LuFeB3C (space group Pbam) was studied in DFT-PBE, where its total magnetic moment per atom equals 0.00 μ_B/atom. Within DFT-HSE06, TiV2NbO8 (space group Cmmm) is found to have a total magnetic moment per atom of 0.25 μ_B/atom. CeC3O6H3 (space group R3m) was studied in DFT (LDA), where its total magnetic moment per atom equals 0.08 μ_B/atom. Within rVV10, Co2Au3In3 (space group P3m1) (uniaxial strain ∥ [0001]: +3%) is found to have a total magnetic moment per atom of 0.38 μ_B/atom. Fe2CoNi (space group Pmmm) (uniaxial strain ∥ [010]: -0.5%) was studied in LAK, where its total magnetic moment per atom equals 2.01 μ_B/atom. Within rSCAN, PdNi5Sn2 (space group Pmm2) (lattice fixed to that of PdAg5Sn2) is found to have a total magnetic moment per atom of 0.33 μ_B/atom. A freestanding sheet of NiI2 was studied in SCAN (remark: not the ground state), where its total magnetic moment per atom equals 0.67 μ_B/atom. Within DFT (LDA), HfV3N4 (space group Cmmm) (lattice fixed to that of HfTi3N4) is found to have a total magnetic moment per atom of 0.09 μ_B/atom. BaCr2Al2O7 (space group Cmcm) was studied in DFT-r2SCAN, where its total magnetic moment per atom equals 0.50 μ_B/atom. L12 Fe3Pt (space group Pm-3m) was studied in DFT (LDA), where its total magnetic moment per atom equals 1.89 μ_B/atom. When it is measured, the saturation moment per atom is 2.24 μB (Cu3Au type, 0 K, ordered state). PbSrFeBiO6 (space group F-43m) (at 9 GPa) was studied in DFT-PBEsol (remark: not the ground state), where its total magnetic moment per atom equals 0.29 μ_B/atom. Within DFT-PBE, IrCo7 (space group P-6m2) ((0001)-plane biaxial strain: +3%, cell clamped out of plane) is found to have a total magnetic moment per atom of 1.47 μ_B/atom. Within DFT-r2SCAN, VIr2NbO8 (space group Pm) is found to have a total magnetic moment per atom of 0.11 μ_B/atom. LiRu4Co3O12 (space group Im-3) was studied in DFT-r2SCAN, where its total magnetic moment per atom equals 0.44 μ_B/atom. Within WC, MgMnSSe (space group Pmm2) (remark: not the ground state) is found to have a total magnetic moment per atom of 1.25 μ_B/atom. Within revPBE, MoFeB (space group P-62m) is found to have a total magnetic moment per atom of 0.42 μ_B/atom.